Computed values

Calculations on [LaF4(H2O)3]− in water (singlet complex with a pentagonal-bipyramidal structure) with B3LYP-D4/C-PCM with 12 explicit outer waters yield a mean bond length from La to F of 2.433 Å, a mean bond length from La to water of 2.685 Å, a number of hydrogen bonds donated to the outer waters of 6 and a number of hydrogen bonds accepted from the outer waters of 13.